DFT results

Compound; Symmetry; Theory; Average volume per atom [Å³/atom]
tetragonal MnMo₄Ta₅; P4/mmm; DFT-r2SCAN; 16